DFT results

DFT (r2SCAN) predicts that the magnesium iridium aluminum silicide Mg4Ir2AlSi (space group P-6m2) has a Fermi-level DOS projected onto Ir 5d orbitals (per eV per Ir atom) of 0.40, a Fermi-level DOS projected onto Al 3p orbitals (per eV per Al atom) of 0.73 and a Fermi-level DOS projected onto Si 3p orbitals (per eV per Si atom) of 0.50.
r²SCAN+rVV10 predicts that Ba11P10 (space group I4/mmm) has a Fermi-level DOS projected onto Ba 5d orbitals (per eV per Ba atom) of 0.17 and a Fermi-level DOS projected onto P 3p orbitals (per eV per P atom) of 0.43.
DFT (r2SCAN) gives intermetallic Ta3V2Ru (space group P4/mmm) a Fermi-level DOS projected onto Ta 5d orbitals (per eV per Ta atom) of 0.55, a Fermi-level DOS projected onto V 3d orbitals (per eV per V atom) of 1.28 and a Fermi-level DOS projected onto Ru 4d orbitals (per eV per Ru atom) of 0.29.
DFT (r2SCAN) gives BaGeF (space group R-3m) a Fermi-level DOS projected onto Ba 5d orbitals (per eV per Ba atom) of 0.025, a Fermi-level DOS projected onto Ge 4s orbitals (per eV per Ge atom) of 0.003, a Fermi-level DOS projected onto Ge 4p orbitals (per eV per Ge atom) of 0.046 and a Fermi-level DOS projected onto F 2p orbitals (per eV per F atom) of 0.002.
DFT (r2SCAN) predicts that Eu6OsO12 (space group R-3) has a Fermi-level DOS projected onto Eu 5d orbitals (per eV per Eu atom) of 0.074, a Fermi-level DOS projected onto Eu 4f orbitals (per eV per Eu atom) of 0.97, a Fermi-level DOS projected onto Os 5d orbitals (per eV per Os atom) of 3.06 and a Fermi-level DOS projected onto O 2p orbitals (per eV per O atom) of 0.32.
DFT (r2SCAN) predicts that ReAl6 (space group Cmcm) has a Fermi-level DOS projected onto Re 5d orbitals (per eV per Re atom) of 0.34 and a Fermi-level DOS projected onto Al 3p orbitals (per eV per Al atom) of 0.13.
DFT (r2SCAN) predicts that intermetallic La5Fe2Cu (space group I4/mcm) has a Fermi-level DOS projected onto La 5d orbitals (per eV per La atom) of 0.85, a Fermi-level DOS projected onto La 4f orbitals (per eV per La atom) of 0.10, a Fermi-level DOS projected onto Fe 3d orbitals (per eV per Fe atom) of 0.52 and a Fermi-level DOS projected onto Cu 3d orbitals (per eV per Cu atom) of 0.072.
DFT (r2SCAN) predicts that YAgAl (space group Pnma) has a Fermi-level DOS projected onto Y 4d orbitals (per eV per Y atom) of 0.81, a Fermi-level DOS projected onto Ag 4d orbitals (per eV per Ag atom) of 0.074 and a Fermi-level DOS projected onto Al 3p orbitals (per eV per Al atom) of 0.51.